DFT results

Formula	Symmetry	Functional	Mixing enthalpy with respect to C2/m AgCdCl3 and C2/m AgCdI3 [meV atom⁻¹]
Ag2Cd2I3Cl3	Cm	LDA	30.75